{"compound": "Cu2NiGeS4", "space_group": "Fmm2", "method": "optPBE-vdW", "density of states within about 0.4 eV of the Fermi energy [states/eV per atom]": 0.643, "spin polarisation near the Fermi level [%]": -11.64}
{"compound": "YPd3S4", "space_group": "Pm-3n", "method": "MS0", "density of states within about 0.4 eV of the Fermi energy [states/eV per atom]": 0.276}
{"compound": "delta-Pd2Al3", "space_group": "P-3m1", "method": "PBEsol+SOC", "density of states within about 0.4 eV of the Fermi energy [states/eV per atom]": 0.239}
{"compound": "ScPt12Sn3", "space_group": "P4/mmm", "method": "rMS-RPBEl", "density of states within about 0.4 eV of the Fermi energy [states/eV per atom]": 0.419}
{"compound": "MoCuAl4", "space_group": "P4/mmm", "system": "tungsten substituting for molybdenum, 1/4 substitution", "method": "PBEsol", "density of states within about 0.4 eV of the Fermi energy [states/eV per atom]": 0.489}
{"compound": "LaY2Cu2Al7", "space_group": "C2/m", "method": "r2SCAN+D3(BJ)", "density of states within about 0.4 eV of the Fermi energy [states/eV per atom]": 0.375}
{"compound": "Hf2TiNbSi8", "space_group": "C222", "system": "neutral silicon-site vacancy (next to 2 Hf, 9 Si and 3 Ti), cell size N_atoms = 36", "method": "PBEsol", "density of states within about 0.4 eV of the Fermi energy [states/eV per atom]": 0.372}
{"compound": "δ-tungsten mononitride", "space_group": "P-6m2", "system": "fluorine substituting for nitrogen, 25% F doping", "method": "vdW-DF-cx", "density of states within about 0.4 eV of the Fermi energy [states/eV per atom]": 0.446}
{"compound": "Au3SnSb2", "space_group": "I4/mmm", "system": "bismuth substituting for tin, 1/5 substitution", "method": "r2SCAN", "density of states within about 0.4 eV of the Fermi energy [states/eV per atom]": 0.402}
{"compound": "Hf6C5O", "space_group": "C2/m", "method": "r2SCAN", "density of states within about 0.4 eV of the Fermi energy [states/eV per atom]": 0.184}
{"compound": "Ag6ZnGa", "space_group": "P4/mmm", "system": "neutral native zinc interstitial, cell size N_atoms = 32", "method": "PBEsol", "density of states within about 0.4 eV of the Fermi energy [states/eV per atom]": 0.279}
{"compound": "Si11C", "space_group": "P-4m2", "system": "phosphorus substituting for silicon (site 4 of 6), 1/44 substitution", "method": "GFN1-xTB (tight binding)", "density of states within about 0.4 eV of the Fermi energy [states/eV per atom]": 0.172}
{"compound": "α-tungsten monocarbide", "system": "gold substituting for tungsten, 1/18 substitution", "method": "HSE06", "density of states within about 0.4 eV of the Fermi energy [states/eV per atom]": 0.150}
{"compound": "WRh3", "space_group": "P63/mmc", "system": "chromium substituting for rhodium, 1/18 substitution", "method": "MS-B86bl", "density of states within about 0.4 eV of the Fermi energy [states/eV per atom]": 0.633}
{"compound": "Fe3Co2Ni3", "space_group": "P4mm", "system": "Mn substituting for Fe (site 1 of 3), 8.33% Mn", "method": "r2SCAN", "density of states within about 0.4 eV of the Fermi energy [states/eV per atom]": 0.814, "spin polarisation near the Fermi level [%]": -67.82, "total magnetization of the cell [Bohr magnetons]": 55.88, "largest local spin magnetic moment μ_spin [Bohr magnetons]": 3.212}
{"compound": "Co3Ag4Cu5", "space_group": "P3m1", "method": "HISS", "density of states within about 0.4 eV of the Fermi energy [states/eV per atom]": 0.253, "spin polarisation near the Fermi level [%]": -12.32, "largest local spin magnetic moment μ_spin [Bohr magnetons]": 1.953}
{"compound": "CaCu4As2", "space_group": "R-3m", "system": "Hg substituting for Cu (next to 4 As and 6 Cu), 1 in 16", "method": "GAM", "density of states within about 0.4 eV of the Fermi energy [states/eV per atom]": 0.200}
{"compound": "Rh2In5", "space_group": "C2/m", "system": "neutral indium-site vacancy (14-fold site), cell size N_atoms = 28", "method": "HSE06", "density of states within about 0.4 eV of the Fermi energy [states/eV per atom]": 0.262}
{"compound": "LuB2C", "space_group": "Pbam", "system": "neutral carbon antisite on the boron site (next to 2 B and 1 C), cell size N_atoms = 32", "method": "r2SCAN+SOC", "density of states within about 0.4 eV of the Fermi energy [states/eV per atom]": 0.177}
{"compound": "Y5Pd4Ga", "space_group": "P4/mmm", "system": "neutral gallium-site vacancy, cell size N_atoms = 40", "method": "r2SCAN", "density of states within about 0.4 eV of the Fermi energy [states/eV per atom]": 0.591}
{"compound": "In2Al2NAs3", "space_group": "Amm2", "system": "neutral In vacancy (next to 2 As and 2 N), 32-atom cell", "method": "r2SCAN-L", "density of states within about 0.4 eV of the Fermi energy [states/eV per atom]": 0.346}
{"compound": "HfTaIr6", "space_group": "Fm-3m", "method": "HSE06", "density of states within about 0.4 eV of the Fermi energy [states/eV per atom]": 0.325}
{"compound": "CV2", "space_group": "P-3m1", "system": "phosphorus substituting for carbon, 1/9 substitution", "method": "r2SCAN+rVV10", "density of states within about 0.4 eV of the Fermi energy [states/eV per atom]": 0.566}
{"compound": "Co2Pt6Ni", "space_group": "Fmmm", "system": "neutral Pt vacancy (next to 3 Co, 1 Ni and 8 Pt), 27-atom cell", "method": "LDA", "density of states within about 0.4 eV of the Fermi energy [states/eV per atom]": 1.340, "spin polarisation near the Fermi level [%]": -33.95, "total magnetization of the cell [Bohr magnetons]": 19.34, "largest local spin magnetic moment μ_spin [Bohr magnetons]": 1.991}
{"compound": "CsCl-type IrAl", "method": "AM05", "density of states within about 0.4 eV of the Fermi energy [states/eV per atom]": 0.371}
{"compound": "Cr3Si-type Nb3Rh", "system": "tin substituting for niobium, 1/24 substitution", "method": "PBEsol", "density of states within about 0.4 eV of the Fermi energy [states/eV per atom]": 0.868}
{"compound": "YScGa", "space_group": "P4/nmm", "system": "zirconium substituting for yttrium, 1/8 substitution", "method": "PBEsol", "density of states within about 0.4 eV of the Fermi energy [states/eV per atom]": 1.246}
{"compound": "Sc10Ge4N3", "space_group": "I4/mmm", "system": "carbon substituting for nitrogen (site 1 of 2), 1/6 substitution", "method": "optB88-vdW", "density of states within about 0.4 eV of the Fermi energy [states/eV per atom]": 0.603}
{"compound": "ScHfZn2", "space_group": "P4/mmm", "method": "r2SCAN+SOC", "density of states within about 0.4 eV of the Fermi energy [states/eV per atom]": 0.677}
{"compound": "Mo4NiCuAl10", "space_group": "Pmmm", "system": "neutral aluminum-site vacancy (next to 8 Al and 4 Mo), cell size N_atoms = 32", "method": "HSE06", "density of states within about 0.4 eV of the Fermi energy [states/eV per atom]": 0.351, "spin polarisation near the Fermi level [%]": -29.29, "total magnetization of the cell [Bohr magnetons]": 3.508, "largest local spin magnetic moment μ_spin [Bohr magnetons]": 1.106}
{"compound": "Sn3Ge5", "space_group": "Pmm2", "system": "neutral germanium-site vacancy (site 1 of 3), cell size N_atoms = 32", "method": "r2SCAN", "density of states within about 0.4 eV of the Fermi energy [states/eV per atom]": 0.233}
{"compound": "Nb3B4", "space_group": "C2/m", "method": "vdW-DF2", "density of states within about 0.4 eV of the Fermi energy [states/eV per atom]": 0.310}